{"compound": "beta-Mg2SiO4", "system": "(001) biaxial strain, ε = +1.2%", "method": "MS-PBEl", "calculated Eg^dir [eV]": 5.263, "expt.": "unstrained Mg2SiO4 (forsterite, Pnma): band gap = 8.7 eV (300 K, normal-incidence specular reflectance)"}
{"compound": "P1 Pd3 Pt1", "space_group": "C2/m, No. 12", "system": "under biaxial strain of +2% in the (001) plane, other dimensions fixed", "method": "PBEsol", "DOS near EF (about ±0.2 eV) [states/eV per atom]": 0.456, "strain-induced change in total energy [meV per atom]": 15.74, "average in-plane normal stress (+ tensile, − compressive) [GPa]": 8.422}
{"compound": "Cd2 Hg1 Se2 Te1", "space_group": "P3m1, No. 156", "method": "Stillinger-Weber (force field)", "Voigt–Reuss–Hill shear modulus [GPa]": 22.73, "Young's modulus (Voigt–Reuss–Hill average) [GPa]": 58.92, "elastic constant C11 [GPa]": 78.63, "elastic constant C12 [GPa]": 31.67, "elastic constant C13 [GPa]": 31.31, "elastic constant C33 [GPa]": 87.26}
{"compound": "Co4 Si1", "space_group": "I4/m, No. 87", "system": "ferromagnetic (001) planes stacked antiferromagnetically", "method": "WC", "magnetic moment [μB/atom]": 0.00}